clean GaN(10-10) surface, surface N atom (bonded to 3 Ga, and to Al of the adsorbate; level with the adsorbate-free surface's top heavy atom) beside reacted AlMe2(OiPr) (split into C4H10AlO (on Ga and N) and CH3 (on Ga)), adsorption density 1.01 nm⁻²; r2SCAN+rVV10 (remark: other products may be lower); shortest bond length N-Ga 1.95 Å; longest bond length N-Ga 1.98 Å; bond length N-Al (to the adsorbate) 1.89 Å